{"compound": "(11-20)-oriented RuPt surface", "space_group": "P-6m2, No. 187", "system": "6.8 Å slab", "method": "r2SCAN+rVV10", "remark": "doubtful: it includes the strain energy of another functional's geometry", "surface formation energy [J m-2]": 2.8}